First-principles data

Calculations on Sr2YRh4Sn3 in P-4m2 with DFT-r2SCAN yield an EFG tensor eigenvalue Vzz for Sr of 1.79 ×10²¹ V/m², a η of the EFG at Sr of 0.65, an unsigned quadrupole coupling constant (QCC) of Sr of 13.2 MHz, a highest nuclear quadrupole resonance frequency of strontium of 2.12 MHz, an EFG tensor eigenvalue Vzz for Y of 9.10 ×10²¹ V/m² and a η of the EFG at Y of 0.00. With DFT-r2SCAN, we obtain for FrPbSn in P4/nmm an EFG tensor eigenvalue Vzz for Fr of -2.00 ×10²¹ V/m², a η of the EFG at Fr of 0.00, an EFG tensor eigenvalue Vzz for Pb of -14.0 ×10²¹ V/m², a η of the EFG at Pb of 0.00, an EFG tensor eigenvalue Vzz for Sn of -10.4 ×10²¹ V/m² and a η of the EFG at Sn of 0.00. Calculations on Sr2Pd5As4 in Fmmm with DFT-r2SCAN yield an EFG tensor eigenvalue Vzz for Sr of 3.95 ×10²¹ V/m², a η of the EFG at Sr of 0.27, an unsigned quadrupole coupling constant (QCC) of Sr of 29.2 MHz, a highest nuclear quadrupole resonance frequency of strontium of 4.83 MHz, an EFG tensor eigenvalue Vzz for As of -5.60 ×10²¹ V/m² and a η of the EFG at As of 0.92. Calculations on Sn2Te3 in Pnma with r²SCAN+rVV10 yield an EFG tensor eigenvalue Vzz for Sn of -4.57 ×10²¹ V/m² and a η of the EFG at Sn of 0.78. Calculations on NiPdO3 in Imm2 with r²SCAN+U yield an EFG tensor eigenvalue Vzz for Ni of -2.21 ×10²¹ V/m², a η of the EFG at Ni of 0.33, an unsigned quadrupole coupling constant (QCC) of Ni of 8.66 MHz and a highest nuclear quadrupole resonance frequency of nickel of 4.41 MHz. Calculations on Fe5Ga2B2 in Cmce with DFT-r2SCAN yield an EFG tensor eigenvalue Vzz for Ga of 6.09 ×10²¹ V/m², a η of the EFG at Ga of 0.49, an unsigned quadrupole coupling constant (QCC) of Ga of 25.2 MHz, a highest nuclear quadrupole resonance frequency of gallium of 13.1 MHz and an EFG tensor eigenvalue Vzz for B of -0.03 ×10²¹ V/m². With DFT-r2SCAN, we obtain for La3YAg2 in Pmc21 an EFG tensor eigenvalue Vzz for Y of -2.64 ×10²¹ V/m² and a η of the EFG at Y of 0.58. Calculations on Cs2TeBr4Cl2 in I4/mmm with r²SCAN+rVV10 yield an EFG tensor eigenvalue Vzz for Br of 36.3 ×10²¹ V/m², a η of the EFG at Br of 0.02, an unsigned quadrupole coupling constant (QCC) of Br of 271 MHz, a highest nuclear quadrupole resonance frequency of bromine of 136 MHz, an EFG tensor eigenvalue Vzz for Cl of 16.2 ×10²¹ V/m² and a η of the EFG at Cl of 0.00. Calculations on Ag2(SO4)F in C2 with r²SCAN+rVV10 yield an EFG tensor eigenvalue Vzz for F of 17.4 ×10²¹ V/m² and a η of the EFG at F of 0.17. With r²SCAN+rVV10, we obtain for PuBrF6 in C2/m an EFG tensor eigenvalue Vzz for Br of 170 ×10²¹ V/m², a η of the EFG at Br of 0.05, an unsigned quadrupole coupling constant (QCC) of Br of 1271 MHz and a highest nuclear quadrupole resonance frequency of bromine of 636 MHz. With DFT-r2SCAN, we obtain for Ti2CuGa in P4/mmm an EFG tensor eigenvalue Vzz for Ti of 1.15 ×10²¹ V/m², a η of the EFG at Ti of 0.00, an unsigned quadrupole coupling constant (QCC) of Ti of 6.85 MHz, a highest nuclear quadrupole resonance frequency of titanium of 1.47 MHz, an EFG tensor eigenvalue Vzz for Cu of -3.38 ×10²¹ V/m² and a η of the EFG at Cu of 0.00. With DFT-r2SCAN, we obtain for Y2Sc2Rh in C2/c an EFG tensor eigenvalue Vzz for Y of -4.54 ×10²¹ V/m², a η of the EFG at Y of 0.48, an EFG tensor eigenvalue Vzz for Sc of 2.66 ×10²¹ V/m², a η of the EFG at Sc of 0.49, an unsigned quadrupole coupling constant (QCC) of Sc of 14.2 MHz and a highest nuclear quadrupole resonance frequency of scandium of 2.96 MHz. With r²SCAN+U+rVV10, we obtain for TlBaCrCl6 in P-31c an EFG tensor eigenvalue Vzz for Tl of 4.80 ×10²¹ V/m², a η of the EFG at Tl of 0.00, an EFG tensor eigenvalue Vzz for Ba of 9.61 ×10²¹ V/m², a η of the EFG at Ba of 0.00, an unsigned quadrupole coupling constant (QCC) of Ba of 54.9 MHz and a highest nuclear quadrupole resonance frequency of barium of 27.4 MHz. With r²SCAN+U, we obtain for RaFeAtO6 in P312 an EFG tensor eigenvalue Vzz for Ra of -24.5 ×10²¹ V/m², a η of the EFG at Ra of 0.00, an EFG tensor eigenvalue Vzz for Fe of 1.39 ×10²¹ V/m², a η of the EFG at Fe of 0.02, an EFG tensor eigenvalue Vzz for At of 1.89 ×10²¹ V/m² and a η of the EFG at At of 0.01. With DFT-r2SCAN, we obtain for LaIn7 in Fm-3m an EFG tensor eigenvalue Vzz for La of 0.00 ×10²¹ V/m². Calculations on SrCoGa2 in Cmcm with DFT-r2SCAN yield an EFG tensor eigenvalue Vzz for Sr of 5.87 ×10²¹ V/m², a η of the EFG at Sr of 1, an unsigned quadrupole coupling constant (QCC) of Sr of 43.3 MHz, a highest nuclear quadrupole resonance frequency of strontium of 6.60 MHz, an EFG tensor eigenvalue Vzz for Co of -2.77 ×10²¹ V/m² and a η of the EFG at Co of 0.15.